Computed values

[r2SCAN+rVV10 shifted to the HSE06 gap] Li2Ba2ThS5 (space group #12): direct absorption onset at α = 1 μm⁻¹ = 3.32 eV, computed excess of the optical onset over the energy gap = 0.65 eV, direct absorption onset at α = 10 μm⁻¹ = 4.12 eV, 589 nm absorption coefficient due to k-conserving transitions = 0.00 per μm, ideal PCE at 0.5 μm absorber thickness (direct transitions only) = 2.2 %